{"formula": "RuF2 on the Al-terminated (100) surface of RuAl", "xc": "rev-vdW-DF2", "smallest bond length between Ru of the adsorbate and Al of the surface [angstrom]": 2.53, "minimum Ru-Ru bond length between adsorbate and surface [angstrom]": 3.02, "smallest bond length between F of the adsorbate and Al of the surface [angstrom]": 1.79, "Ru-F bond length of the adsorbed species [angstrom]": 2.12}